DFT results

| Crystal | Case | Theory | Remark | BE(Ru 3d5/2) relative to the Fermi edge with single-line experimental calibration [eV] | Binding energy offset of the ruthenium 3d5/2 photoemission peak from the substrate's own peak [eV] | Ru 3d5/2 core-level shift excluding final-state screening, relative to the same line of the substrate [eV] | Final-state (screening) contribution to the Ru 3d5/2 binding energy shift from the substrate line [eV] |
|---|---|---|---|---|---|---|---|
| Ru(0001) with one hcp-bound O atom per four top-layer Ru atoms (2×2 periodicity) | surface Ru atom (bonded to 9 Ru, and to C of the adsorbate; 1.2 Å below the adsorbate-free surface's top heavy atom) beside the adsorbed product of the step InMe3 → InMe2* + Me*, coverage 0.99 per nm² | r2SCAN ΔSCF on r2SCAN+rVV10 geometries | its lab check passed, but had no case like this; the product may have lower forms | 279.63 | -0.37 | -0.35 | -0.02 |